r2SCAN+rVV10 predicts that Y6GeSb3Se2 [C2/m] has an Y 4d partial density of states at the Fermi level per eV per Y atom of 0.29, a Ge 4s partial density of states at the Fermi level per eV per Ge atom of 0.002, a Ge 4p partial density of states at the Fermi level per eV per Ge atom of 0.084, a Sb 5s partial density of states at the Fermi level per eV per Sb atom of 0.001, a Sb 5p partial density of states at the Fermi level per eV per Sb atom of 0.067 and a Se 4p partial density of states at the Fermi level per eV per Se atom of 0.036.
r²SCAN predicts that Y4Co2Pd [Cm] has an Y 4d partial density of states at the Fermi level per eV per Y atom of 0.66, a Co 3d partial density of states at the Fermi level per eV per Co atom of 0.56 and a Pd 4d partial density of states at the Fermi level per eV per Pd atom of 0.087.
r²SCAN predicts that Hf2Ga [P6_3/mmc] has a Hf 5d partial density of states at the Fermi level per eV per Hf atom of 1.12, a Ga 4s partial density of states at the Fermi level per eV per Ga atom of 0.028 and a Ga 4p partial density of states at the Fermi level per eV per Ga atom of 0.21.
r²SCAN predicts that Ba6InSn2 [Immm] has a Ba 5d partial density of states at the Fermi level per eV per Ba atom of 0.35, an In 5s partial density of states at the Fermi level per eV per In atom of 0.015, an In 5p partial density of states at the Fermi level per eV per In atom of 1.36, a Sn 5s partial density of states at the Fermi level per eV per Sn atom of 0.010 and a Sn 5p partial density of states at the Fermi level per eV per Sn atom of 0.47.